## Sc2Ir2Zn (Immm, orthorhombic)
AM05 results
theoretical band gap: 0.0 eV